Crystal, Space group, Method, Atomic volume [Å3/atom]
AuScSnSeS2, Cmcm, DFT (r2SCAN), 23.3
intermetallic Y2ScAl2, P4/mbm, DFT (r2SCAN), 25.3
ScRu2, Fd-3m, DFT (r2SCAN), 16.2
lithium silver gallium telluride (LiAgGa2Te4), I-4, r²SCAN+rVV10, 29.7
Y5RuAg2, Pbam, DFT (r2SCAN), 25.6
gadolinium osmium oxide (Gd6OsO12), R-3, DFT (r2SCAN), 14.1
magnesium indium antimonide (Mg6In5Sb), P2/m, DFT (r2SCAN), 23.0
intermetallic Ti2TaPt5, Ibam, DFT (r2SCAN), 15.7
intermetallic MgZr3Fe8, R3m, DFT (r2SCAN), 14.6
strontium tin selenide (SrSnSe2), R-3m, r²SCAN+rVV10, 29.1
ScSeI, Pmmn, r²SCAN+rVV10, 30.8
rubidium gadolinium thulium oxide (Rb2GdTmO4), P-3m1, DFT (r2SCAN), 17.0